Simulation summary

With r2SCAN+rVV10, we obtain for Ag3NbTe2S2 (Cmm2) a volume of 29.1 Å³/atom.